First-principles data

* ZnO, C-for-Zn substitution (C_Zn), charge +2, C relaxed off the site: HSE06 (remark: rough, as an atom is too loosely held to be harmonic) k_stretch(C–O) for the 3 nearest O neighbouring C or its starting site 30.2 eV/Å², longitudinal spring constant between carbon and its 4th nearest oxygen atom among the neighbors of its relaxed and initial positions -1.5 eV/Å²